Simulation summary

MgAl2SiO6 (P-3m1), -1.5% biaxial strain in the (0001) plane by PBEsol+D3(BJ) → CBM effective mass 0.47 m0
PbCO3 (#62) by SCAN → CBM effective mass 0.84 m0
ordered Ba0.5Sr0.5ZrO3 (#160) by DFT (PBEsol) (remark: doubtful) → CBM effective mass 0.58 m0
ordered Ga0.75Al0.25P (#156), -1% axial strain in the [0001] direction by DFT (PBEsol) (remark: doubtful) → CBM effective mass 0.17 m0
WSSe (#187) by r2SCAN meta-GGA → CBM effective mass 0.44 m0
Ag3BO3 (#167), (0001) in-plane biaxial strain of +1.5%, no out-of-plane cell relaxation by DFT (PBE) → CBM effective mass 0.55 m0
ordered Hf0.5Zr0.25Ti0.25O2 (#3), +1.6% axial strain in the [001] direction by DFT-LDA → CBM effective mass 0.92 m0
SrAl2ZrO6 (P4/mmm), at 9 GPa by DFT (PBEsol) → CBM effective mass 0.57 m0
ordered BaHf0.5Zr0.5O3 (#123) by LAK → CBM effective mass 0.54 m0
Ag3CuCl2Br2 (R-3m) by GFN1-xTB (tight binding) → CBM effective mass 0.55 m0
ordered In0.5Ga1.5O3 (#8) by DFT (PBE) → CBM effective mass 0.22 m0
ordered Mg0.6Zn0.4O (#139) by PBE+D3(BJ) → CBM effective mass 0.28 m0
RuTiO3 (#161) by r2SCAN meta-GGA → CBM effective mass 1.44 m0
Zn2SiO4 (#122), ε_biax = +0.75% in the (001) plane by r2SCAN meta-GGA → CBM effective mass 0.35 m0
WTeMoO9 (#164), P-3m1 chemical order, 100% hetero-pairs by optB86b-vdW → CBM effective mass 0.61 m0
TaAlO4 (#15), ε_biax = +2.25% in the (001) plane by DFT (PBEsol) (remark: doubtful) → CBM effective mass 2.90 m0
Sn2CdO3 (#12), +2.4% axial strain in the [010] direction by r²SCAN+D3(BJ)-ATM → CBM effective mass 0.50 m0
ordered Hf0.25Zr0.75S2 (#166) by r2SCAN meta-GGA (remark: doubtful: the gap is so narrow that the bands may be inverted) → CBM effective mass 0.58 m0
ordered MoSe1.5Te0.5 (#156), ε_biax = -2.4% in the (0001) plane by PBE+D3(BJ) → CBM effective mass 0.44 m0
BN (Fmm2), -2% uniaxial strain along [010] by DFT-LDA → CBM effective mass 0.45 m0
W2SeTe3 (P-3m1) by DFT-LDA (remark: doubtful) → CBM effective mass 0.55 m0
monoclinic HfO2 (P21/c), -1.5% biaxial strain in the (001) plane by vdW-DF-cx → CBM effective mass 1.31 m0
rutile TiO2 (P42/mnm), +4.5% shear strain between [001] and [100] by GFN1-xTB (tight binding) → CBM effective mass 1.14 m0; vs lab value: unstrained TiO2 (anatase, I41/amd): electron mass 1 m_e (single crystal)
Zr3GeO8 (#47), uniaxial ε_[010] = +3%, ε_⊥ = 0 by LAK → CBM effective mass 0.36 m0
YAlO3 (Imma), -1.5% uniaxial strain along [100] by r2SCAN meta-GGA → CBM effective mass 0.78 m0
Hf3GeO8 (Cmmm), at 6 GPa by r2SCAN meta-GGA → CBM effective mass 0.75 m0
ScInAg2O4 (#164) by DFT (PBEsol) → CBM effective mass 0.38 m0
SnBaO2 (#129), constrained to the PbSnO2 lattice by rev-vdW-DF2 → CBM effective mass 0.74 m0
WSnO5 (#31) by r2SCAN meta-GGA → CBM effective mass 0.66 m0
Al4Cu3LiO8 (#5), ε_biax = -1% in the (010) plane by DFT (PBEsol) → CBM effective mass 0.63 m0
delta-GaSe (P63mc) by rev-vdW-DF2 → CBM effective mass 0.10 m0; vs lab value: GaSe (hexagonal, P63/mmc): electron mass 0.5 m_e (in the basal plane)
BiCuPCl (#156) by DFT-LDA → CBM effective mass 0.39 m0